Calculated properties

- 4H-SiC (space group P63mc), vacancy of Si next to interstitial O, 4H polytype, charge -1, spin 1/2, on the hexagonal site of Si, about Cs symmetry, nucleus: Si with 4 C at 1.87 to 1.90 Å, 4.56 Å from the atom with the most spin, mean of 2 alike: HSE06 (remark: the isotropic part lacks core polarization) ²⁹Si isotropic hf coupling (Axx + Ayy + Azz)/3 -10.9 MHz, ²⁹Si anisotropic hyperfine parameter b (with A∥ = a + 2b) -1.29 MHz
- diamond cubic Si (space group Fd-3m), interstitial Tc, charge 0, spin 1/2, about D2d symmetry, nucleus: Si with 4 Si at 2.35 to 2.36 Å, 4.52 Å from the atom with the most spin, mean of 8 alike: PBEsol on HSE06 geometries (remark: not a gapped ground state in this method; sensitive to the k-mesh; the isotropic part lacks core polarization) ²⁹Si isotropic hf coupling (Axx + Ayy + Azz)/3 -13.2 MHz, ²⁹Si anisotropic hyperfine parameter b (with A∥ = a + 2b) -0.41 MHz
- β-Si₃N₄, Fe_Si, charge +1, spin 5/2, about Cs symmetry, nucleus: Si with 4 N at 1.72 to 1.76 Å, 3.17 Å from the atom with the most spin: DD-PBE0 on HSE06 geometries (remark: a state with opposed spins is lower; not HSE06's ground state; the isotropic part lacks core polarization) ²⁹Si isotropic hf coupling (Axx + Ayy + Azz)/3 4.30 MHz, ²⁹Si anisotropic hyperfine parameter b (with A∥ = a + 2b) -0.45 MHz
- alpha-quartz SiO2 (space group P3221), Mg on Si's site next to N on O's site, charge -1, spin 1, about C1 symmetry, nucleus: Si with 3 O at 1.60 Å and 1 N at 1.76 Å, 1.76 Å from the atom with the most spin: PBEsol on HSE06 geometries (remark: the isotropic part lacks core polarization) ²⁹Si isotropic hf coupling (Axx + Ayy + Azz)/3 33.0 MHz, ²⁹Si anisotropic hyperfine parameter b (with A∥ = a + 2b) -0.69 MHz